LaPt2Al2 in I4/mmm, tetragonal, (001) facet, slab: large by BEEF-vdW, on RPBE's structures => BEEF-vdW adsorption energy of CO -1.23 eV